## interstitial N in the subsurface of Al-terminated θ-CuAl2(001), the most weakly bound atom of an adsorbed layer of 9.6 N atoms/nm² (7 per cell), with the others left on the surface, most stable site 2.15 to 4.3 Å deep
r2SCAN+rVV10 on rescaled rev-vdW-DF2 geometries results
remark: the same calculation in rev-vdW-DF2 missed its lab check on pure metals; the layer reconstructs the surface, and other reconstructions may be lower; a whole plane shifted sideways, so it may depend on the slab's size; metastable, as a structure with another adatom moved lies lower; reference state: metastable, as a structure with another adatom moved lies lower
energy relative to N on the surface: -0.24 eV

## N incorporated interstitially just under the mixed Ni–Si termination of NiSi(111), axes b < a < c, the most weakly bound atom of an adsorbed layer of 10.4 N atoms/nm² (8 per cell), with the others left on the surface, most stable site 2.15 to 4.3 Å deep
r2SCAN+rVV10 on rescaled rev-vdW-DF2 geometries results
remark: the same calculation in rev-vdW-DF2 missed its lab check on pure metals
energy relative to N on the surface: 1.58 eV

## subsurface N interstitial at the Si-terminated (112) surface of tetragonal MoSi2, the most weakly bound atom of an adsorbed layer of 4.8 N atoms/nm² (4 per cell), with the others left on the surface, most stable site 2.15 to 4.3 Å deep
BEEF-vdW on rescaled rev-vdW-DF2 geometries results
remark: the same calculation in rev-vdW-DF2 missed its lab check on pure metals
energy relative to N on the surface: 2.89 eV